Computed values

Crystal  Space group  Case  Functional  Remark  Result
S8VW3  Pmm2  neutral S vacancy (site 4 of 4), 24-atom simulation cell  PBE+D3(BJ)  doubtful  mean density of states in a window of roughly ±0.4 eV centred on E_F 0.273 states/eV per atom
rock salt NSc  -  -  LDA  -  mean density of states in a window of roughly ±0.4 eV centred on E_F 0.040 states/eV per atom
fcc Ir  Fm-3m  -  PBE  -  mean density of states in a window of roughly ±0.4 eV centred on E_F 0.848 states/eV per atom
In4Te3  R-3m  neutral N in an interstitial position, 28-atom simulation cell  PBE  -  mean density of states in a window of roughly ±0.4 eV centred on E_F 0.390 states/eV per atom
TaPbS2  P63/mmc  -  PBEsol  doubtful  mean density of states in a window of roughly ±0.4 eV centred on E_F 0.327 states/eV per atom
C2NbSi  P6_3mc  neutral C-on-Si antisite defect, 32-atom simulation cell  TPSS  -  mean density of states in a window of roughly ±0.4 eV centred on E_F 0.335 states/eV per atom
ordered Sn0.1Ge0.9  Cm  -  GFN1-xTB (tight binding)  -  mean density of states in a window of roughly ±0.4 eV centred on E_F 0.077 states/eV per atom
MnP-type PtSi  -  -  PW91  -  mean density of states in a window of roughly ±0.4 eV centred on E_F 0.255 states/eV per atom
MoRe3S4Te4  R3m  neutral Mo-on-Te antisite defect (next to 3 Re), 48-atom simulation cell  PBEsol  -  mean density of states in a window of roughly ±0.4 eV centred on E_F 0.283 states/eV per atom
cubic Laves phase HfZn2  -  -  LDA  -  mean density of states in a window of roughly ±0.4 eV centred on E_F 0.921 states/eV per atom
C3Ge2Si5  Cm  neutral Si vacancy (site 2 of 3), 30-atom simulation cell  PBE+D3(BJ)  -  mean density of states in a window of roughly ±0.4 eV centred on E_F 0.131 states/eV per atom
Ge3C  P63mc  -  PBEsol  doubtful  mean density of states in a window of roughly ±0.4 eV centred on E_F 0.180 states/eV per atom
C49 HfSi2  Cmcm  -  optB86b-vdW  -  mean density of states in a window of roughly ±0.4 eV centred on E_F 0.267 states/eV per atom
GePdPt7Si7  Pm  neutral Si vacancy (site 4 of 7), 32-atom simulation cell  r²SCAN  -  mean density of states in a window of roughly ±0.4 eV centred on E_F 0.222 states/eV per atom
TaTiSi2  Pmmm  -  r²SCAN  -  mean density of states in a window of roughly ±0.4 eV centred on E_F 0.497 states/eV per atom
As2Pd2Sr  I4/mmm  Y incorporated on the Sr sublattice, substitution level 1/5  r²SCAN  -  mean density of states in a window of roughly ±0.4 eV centred on E_F 0.382 states/eV per atom
BaMg2Zn2Si3  P-4m2  neutral Zn vacancy, 32-atom cell  AM05  -  mean density of states in a window of roughly ±0.4 eV centred on E_F 0.232 states/eV per atom
ordered Sn0.5Ge0.25Si0.25  P3m1  As incorporated on the Sn sublattice (site 3 of 4), substitution level 1/16  PBE  -  mean density of states in a window of roughly ±0.4 eV centred on E_F 0.160 states/eV per atom
Pt5Y  P6/mmm  -  PBEsol  -  mean density of states in a window of roughly ±0.4 eV centred on E_F 0.678 states/eV per atom
GeIn2Te4  -  Cl substituting for Te (6-fold site) in a sheet, 25% Cl  LDA  -  mean density of states in a window of roughly ±0.4 eV centred on E_F 0.421 states/eV per atom
HfMoSi2C4  P3m1  neutral C vacancy (next to 1 Mo and 3 Si), 32-atom cell  PBE  doubtful  mean density of states in a window of roughly ±0.4 eV centred on E_F 0.236 states/eV per atom
moncheite (PtTe2)  -  neutral Te-on-Pt antisite defect, 27-atom simulation cell  rev-vdW-DF2  doubtful: the cell, or its vacuum, may be too small for this result  mean density of states in a window of roughly ±0.4 eV centred on E_F 0.395 states/eV per atom
ordered Sn1.5Ge0.5C  P3m1  N incorporated on the C sublattice (site 2 of 2), 25% N-doped  PBE  -  mean density of states in a window of roughly ±0.4 eV centred on E_F 0.242 states/eV per atom
ordered W0.5Mo0.5N  P3m1  neutral B in an interstitial position, 36-atom simulation cell  PBE  -  mean density of states in a window of roughly ±0.4 eV centred on E_F 0.570 states/eV per atom
TiTa7Al2C6  P3m1  -  LDA  -  mean density of states in a window of roughly ±0.4 eV centred on E_F 0.255 states/eV per atom
Ni  Fm-3m  Au substituting for Ni, 1 in 27  PBE  -  mean density of states in a window of roughly ±0.4 eV centred on E_F 1.474 states/eV per atom; spin polarization around the Fermi energy -67.89 %; net spin magnetic moment per cell 16.54 Bohr magnetons; highest spin moment of any atom 0.660 Bohr magnetons
CGeSi2  P3m1  As incorporated on the C sublattice, substitution level 1/9  PBE  -  mean density of states in a window of roughly ±0.4 eV centred on E_F 0.220 states/eV per atom
Cd3Nb2P4  P-43m  -  r²SCAN  -  mean density of states in a window of roughly ±0.4 eV centred on E_F 0.560 states/eV per atom
PdZn  R-3m  -  LDA  -  mean density of states in a window of roughly ±0.4 eV centred on E_F 0.376 states/eV per atom
NiSiV  F-43m  -  PBEsol  doubtful  mean density of states in a window of roughly ±0.4 eV centred on E_F 1.001 states/eV per atom; spin polarization around the Fermi energy 62.54 %
CHf2N3Zr2  R-3m  neutral C vacancy, 32-atom simulation cell  optB88-vdW  -  mean density of states in a window of roughly ±0.4 eV centred on E_F 0.292 states/eV per atom
CSi3  P2_1/m  -  LDA  -  mean density of states in a window of roughly ±0.4 eV centred on E_F 0.195 states/eV per atom; highest Γ-point phonon frequency of the simulation cell 828.6 cm-1